First-principles data

indium gallium nitride (In$_3$GaN$_4$) [P3m1, trigonal] (-0.5% (0001) biaxial strain) was studied in PET-OMat-S (machine-learned potential), where its E(ε) − E(0) equals 0.579 meV atom⁻¹ and its mean in-plane normal stress in the tension-positive convention equals -1.246 GPa.
tungsten molybdenum nitride (WMoN$_2$) [P-3m1, trigonal] (+2% (0001) biaxial strain, out-of-plane dimension fixed) was studied in PET-OMat-S (machine-learned potential), where its E(ε) − E(0) equals 18.93 meV atom⁻¹ and its mean in-plane normal stress in the tension-positive convention equals 14.20 GPa.
Within GFN1-xTB (tight binding), SiGe$_9$ [Imm2, orthorhombic] (-1.5% (100) biaxial strain, out-of-plane dimension fixed) is found to have an E(ε) − E(0) of 5.779 meV atom⁻¹ and a mean in-plane normal stress in the tension-positive convention of -2.633 GPa.
yttrium scandium indium nitride (Y$_2$ScInN$_4$) [Cm, monoclinic] (+1% (001) biaxial strain) was studied in PET-OMAD-S (machine-learned potential), where its E(ε) − E(0) equals 2.525 meV atom⁻¹ and its mean in-plane normal stress in the tension-positive convention equals 3.033 GPa.
A sheet of WSTe (-0.5% biaxial strain in its plane) was studied in Stillinger-Weber (force field), where its E(ε) − E(0) equals 0.592 meV atom⁻¹ and its average in-plane stress σ$_{2D}$ (+ tensile, − compressive) equals -0.593 N/m.
the Sr-Al compound SrAl$_4$ [I4/mmm, tetragonal] (under uniaxial strain of +3% in the [001] direction, other dimensions fixed) was studied in PET-MAD-S 1.6 (machine-learned potential), where its E(ε) − E(0) equals 6.307 meV atom⁻¹ and its σ (uniaxial, tension positive) equals 2.970 GPa.
B$_4$As$_3$Sb [Cm, monoclinic] (-1% (001) biaxial strain) was studied in DFT (PBEsol), where its E(ε) − E(0) equals 2.911 meV atom⁻¹ and its mean in-plane normal stress in the tension-positive convention equals -3.163 GPa.
Co3NiGe4 [R3] (-0.8% biaxial strain in the (0001) plane) was studied in BLYP, where its E(ε) − E(0) equals 0.939 meV atom⁻¹ and its mean in-plane normal stress in the tension-positive convention equals -1.313 GPa.
Within CHGNet 0.3.0 (machine-learned potential), Ge$_5$Sn [I-4m2, tetragonal] (uniaxially strained by +1.5% along [001]) (remark: doubtful: it relaxed to a cell whose proportions differ from the given one's by over 8%) is found to have an E(ε) − E(0) of 0.163 meV atom⁻¹ and a σ (uniaxial, tension positive) of 0.102 GPa.
barium tin sulfide (Ba$_3$SnS$_5$) [I4/mcm, tetragonal] (+2% (001) biaxial strain) was studied in PET-OMAD-S+D3(BJ) (machine-learned potential), where its E(ε) − E(0) equals 3.502 meV atom⁻¹ and its mean in-plane normal stress in the tension-positive convention equals 0.982 GPa.
Within MACE-MPA-0 (machine-learned potential), the Zr-Ti-Cu compound ZrTiCu$_2$ [P4mm, tetragonal] (+1% (001) biaxial strain) is found to have an E(ε) − E(0) of 0.627 meV atom⁻¹ and a mean in-plane normal stress in the tension-positive convention of 0.638 GPa.
Within DFT (PBEsol), GeSi3O8 [Cmmm] (+2.25% shear strain between [010] and [001]) is found to have an E(ε) − E(0) of 2.487 meV atom⁻¹ and a τ of 4.302 GPa.